1. ZrO2 (P21/c), baddeleyite structure, axes a < b < c, β = 99°, in tension along [001], other stresses relaxed: r2SCAN (remark: this method missed its lab check; the functionals may not fail in the same way) ideal strength to Young's modulus ratio 0.092